DFT results

According to r²SCAN+D3(BJ), In5Ga3 (Fmmm) has a ΔEf of 0.09 eV atom⁻¹.
According to PET-OMat-S (machine-learned potential), Pd3PtZn2 (P4/mmm) has a V/N of 14.7 A^3/atom.
At the PET-OMAD-S (machine-learned potential) level, substitutional Cd on the Ir site (CdIr) (site 2 of 2) in TaIr (Pmma) (1/12 substitution) shows a substitutional energy of 2.29 eV.
According to r²SCAN+SOC, a neutral Pt-on-S antisite defect (PtS) in La6PtSe3S2 (P-1) (36-atom supercell) has an average DOS within approximately ±0.4 eV of the Fermi level of 0.618 states/eV per atom.
According to MACE-MPA-0+D3(BJ) (machine-learned potential), the (010) facet of Sr2PbSnO6 (P21/c) (11.8-Å-thick slab) has a surface formation energy of 1.26 J/m^2.
According to OFR2, substitutional Mo on the Au site (MoAu) in β-Ti3Au (Pm-3n) (1/8 substitution) has an average DOS within approximately ±0.4 eV of the Fermi level of 1.218 states/eV per atom.
At the r2SCAN level, HfTiMo2N4 (C2/m) shows a lattice constant a of 12.30 Å, a b lattice parameter of 2.937 Å, a unit-cell parameter c of 5.062 Å, a calculated density of 9.436 g/cm3, an average nearest-neighbour interatomic distance of 2.177 Å and a conventional unit-cell parameter β of 114.1 deg.
According to rVV10, Pt4S4Se3Te (P3m1) has an average DOS within approximately ±0.4 eV of the Fermi level of 0.259 states/eV per atom.
According to PBEsol, the (11-20) facet of IrCo (P-6m2) (6.6-Å-thick slab) has a net spin moment of 1.02 μB per atom.
At the r2SCAN level, ZrNiAl (P-62m) shows a calculated band-gap energy of 0.00 eV.
At the PBEsol level, a neutral Zr-site vacancy (VZr) (site 2 of 5) in HfZr5NbN7 (R3m) (pure-element reservoirs, 42-atom supercell) shows an E_f of 3.16 eV.
According to PBEsol, Se substituting for Br in Rb2CuAuCl2Br4 (I4/mmm) (1 in 12) has a substitutional energy of 1.87 eV.
According to r2SCAN, Ga substituting for In (site 5 of 6) in In6Al2P5Sb3 (Pm) (1 in 12) has a lattice constant a of 7.361 Å, a b lattice parameter of 4.248 Å, a unit-cell parameter c of 14.16 Å, an average bond length at the dopant site (4 nearest neighbors) of 2.487 Å and a relative change in volume per atom of -1.255 %.
According to r2SCAN, a neutral Ti-site vacancy (VTi) (site 1 of 2) in BaTi4S8 (R-3m) (26-atom supercell) has a mean outward relaxation of the nearest neighbours around the defect of -0.022 Å and a maximum atomic displacement in the host lattice of 0.205 Å.
According to PBEsol, the (110) surface of RuPtNi2 (P4/mmm) (5.6 Å film) has an E_vac − EF of 5.21 eV.
At the LDA level, LaH2Cl (R-3m) shows a calculated band-gap energy of 2.01 eV.
According to HSE06, Mg2TeS (Cm) has a mean bond length at the Te site for 4-fold coordination of 2.748 Å and a mean bond length at the S site for 4-fold coordination of 2.506 Å.
According to PET-OMat-S (machine-learned potential), substitutional Ir on the Ti site (IrTi) in Ti2Ag (I4/mmm) (1/18 substitution) has a substitutional energy of -0.44 eV.
According to PBEsol, substitutional Ta on the W site (TaW) in HfW2O8 (P-3m1) (1/6 substitution) has a M_tot per cell of 1 μB and a maximum atom-resolved spin moment of 0.479 μB.
At the r2SCAN level, Ca2Ag (I4/mmm) shows a lattice constant a of 3.721 Å, a unit-cell parameter c of 13.34 Å, a calculated density of 3.381 g/cm3, an average nearest-neighbour interatomic distance of 3.189 Å and a shortest interatomic distance d_min of 3.189 Å.
According to r²SCAN50, a neutral Pb-site vacancy (VPb) in Pb2CdS3 (Immm) (30-atom supercell) has a calculated largest eigenvalue gap in the neighborhood of the Fermi level of 2.135 eV and a calculated energy of the lowest unoccupied state relative to the highest occupied state of 0.000 eV.
According to LDA+SOC, a neutral Sb-site vacancy (VSb) (5-fold site) in Hf2SnSb3 (P-4m2) (24-atom supercell) has an average DOS within approximately ±0.4 eV of the Fermi level of 0.407 states/eV per atom.
According to r2SCAN, substitutional In on the Ge site (InGe) (site 1 of 3) in a sheet of Ge4SSe3 (1/16 substitution) (remark: doubtful) has a M_tot per cell of 0.500 μB and a maximum atom-resolved spin moment of 0.117 μB.
According to HSE06, a neutral Ca-site vacancy (VCa) in CaAg2 (Imma) (24-atom supercell) has an average DOS within approximately ±0.4 eV of the Fermi level of 0.318 states/eV per atom.
According to r2SCAN, the (10-10) facet of Y3As2Bi (P-3m1) (10.7-Å-thick slab) has a surface formation energy of 1.61 J/m^2.
According to r2SCAN, the (110) surface of CaScZnGa (F-43m) (9.7 Å film) has an average nearest-neighbour interatomic distance of 2.876 Å, a geometric slab thickness excluding atomic radii of 8.531 Å and a shortest interatomic distance d_min of 2.767 Å.
According to PBEsol, substitutional Mo on the Sn site (MoSn) in pyrite-type SnO2 (Pa-3) (12.5% Mo-doped) (remark: doubtful: the moment doesn't fit the electron count, so bands are partly filled on this k-mesh) has a M_tot per cell of 1.752 μB and a maximum atom-resolved spin moment of 1.020 μB.
According to r2SCAN, Mg3Pd4Al (I4/mmm) has a lattice constant a of 4.402 Å and a unit-cell parameter c of 12.61 Å.
At the PBEsol level, substitutional Se on the O site (SeO) (3-fold site) in ZnMn2SnO6 (R3) (1/24 substitution) shows a calculated energy of the lowest unoccupied state relative to the highest occupied state of 0.000 eV.
According to rMS-RPBEl, a film with its surfaces parallel to the (110) planes of Sn (film thickness ~8 Å) has an E_vac − EF of 3.98 eV.
According to rVV10, TiMo3S2Te6 (Pm) has an average DOS within approximately ±0.4 eV of the Fermi level of 0.411 states/eV per atom.
According to r²SCAN+SOC, the (11-20) facet of Hf4AlC2Se (P-6m2) (6.6-Å-thick slab) has an average DOS within approximately ±0.2 eV of the Fermi level of 0.520 states/eV per atom.